First-principles data

ferroelectric orthorhombic hafnia, La<sub>Hf</sub>-H<sub>i</sub> complex, charge +1, spin 1/2, about C1 symmetry, nucleus: O with 3 Hf at 2.03 to 2.15 Å, 4.54 Å from the atom with the most spin by DFT-HSE06 (remark: a lower, rearranged state exists; the electron may be partly the host's own) -> isotropic ¹⁷O hyperfine coupling a -3.14 MHz, axial ¹⁷O hyperfine coupling b (A∥ = a + 2b) -3.67 MHz, quadrupole coupling eQVzz/h of ¹⁷O 1.55 MHz, field-gradient asymmetry η 0.68, net spin on the atom (in its Voronoi cell) 0.020 electrons, net s spin on the atom (in its PAW sphere) 0.001 electrons
corundum (aluminum oxide), Ir<sub>i</sub> center, charge 0, spin 1/2, about C1 symmetry, nucleus: O with 3 Al at 1.84 to 1.88 Å and 1 Ir at 2.01 Å, 2.01 Å from the atom with the most spin by PBEsol on HSE06 geometries (remark: this charge is never the stable one) -> isotropic ¹⁷O hyperfine coupling a -23.1 MHz, axial ¹⁷O hyperfine coupling b (A∥ = a + 2b) -11.7 MHz, quadrupole coupling eQVzz/h of ¹⁷O -4.15 MHz, net spin on the atom (in its Voronoi cell) 0.068 electrons
monoclinic zirconium dioxide (P2<sub>1</sub>/c), Ge<sub>Zr</sub>-Ti<sub>Zr</sub> complex, charge +1, spin 1/2, about C1 symmetry, nucleus: O with 3 Zr at 2.06 to 2.16 Å, 2.78 Å from the atom with the most spin by DFT-HSE06 (remark: a lower, rearranged state exists) -> isotropic ¹⁷O hyperfine coupling a -4.85 MHz, axial ¹⁷O hyperfine coupling b (A∥ = a + 2b) -4.88 MHz, quadrupole coupling eQVzz/h of ¹⁷O -0.56 MHz, field-gradient asymmetry η 0.29, net spin on the atom (in its Voronoi cell) 0.027 electrons, net s spin on the atom (in its PAW sphere) 0.001 electrons